Computed values

* Y2ScAlO6 in R-3, (11-20) surface, 5.5 Å film: LDA ionization potential 6.42 eV
* WSeTe in P63mc, hexagonal, 2D form, layer count 2: HSE06@PBE (remark: doubtful) ionization potential 5.47 eV
* LiBeAs in P4/nmm, tetragonal, (100) surface, 5.6 Å slab: SCAN ionization potential 4.45 eV
* WMoS2Se2 in Cm, sheet, 3 layers: LDA (remark: doubtful) ionization potential 5.19 eV
* Ga2TeSe in P3m1, trigonal, 2D form, layer count 2: LDA (remark: doubtful) ionization potential 5.65 eV
* wurtzite InSb in P63mc, hexagonal, (10-10) surface, 3.9 Å slab: LDA ionization potential 5.02 eV [experiment: InSb (F-43m): ionisation energy 4.8 eV (photoemission threshold)]
* SnGeO4 in Pmn21, orthorhombic, (100) surface, 7.7 Å slab: PBE ionization potential 6.66 eV
* CsBiF6 in R-3, (11-20) surface, 4.1 Å film: PBE ionization potential 9.36 eV
* B1 ZnO, (001) surface, 4.3 Å slab: PBEsol ionization potential 5.26 eV [experiment: ZnO (P63mc): ionisation energy 7.3 eV (n-type, photoelectric emission)]
* MgZn3O4 in P3m1, trigonal, (11-20) surface, 4.9 Å slab: PBE ionization potential 5.85 eV
* wurtzite MgSe, (10-10) surface, 18.3 Å slab: PBE+D3(BJ) ionization potential 6.20 eV
* CdPbSSe in R3m, (11-20) surface, 6.1 Å film: PBEsol ionization potential 5.19 eV
* PbZrBr6 in P312, trigonal, 2D form, layer count 2: r2SCAN+D3(BJ) ionization potential 7.23 eV
* Na4H3F in P4/mmm, tetragonal, (110) surface, 9.5 Å slab: HSE06@PBE ionization potential 5.04 eV
* B-Ta2O5, (001) surface, 8.0 Å slab: r²SCAN ionization potential 8.68 eV
* Al2CS in P3m1, trigonal, (11-20) surface, 3.5 Å slab: PBE ionization potential 5.26 eV
* SrCaOsH6 in F-43m, (110) surface, 7.8 Å film: HSE06@PBE ionization potential 4.80 eV
* Al2SeS in P63mc, hexagonal, 2D form, layer count 3: HSE06 (remark: doubtful) ionization potential 6.17 eV
* Te2Se in C2, monoclinic, (100) surface, 10.8 Å slab: HSE03 ionization potential 4.99 eV
* AgCuIn2S4 in I-4, (100) surface, 14.0 Å film: HSE06 ionization potential 5.67 eV
* NbWReS6, sheet: PBE ionization potential 5.73 eV
* α-cristobalite GeO2 in P41212, (100) surface, 7.4 Å film: PBE ionization potential 7.60 eV
* CsInI2 in P-3m1, trigonal, (10-10) surface, 17.9 Å slab: PBEsol ionization potential 5.21 eV
* SnSSe in Cm, monoclinic, 2D form, number of layers: 1: LDA ionization potential 6.38 eV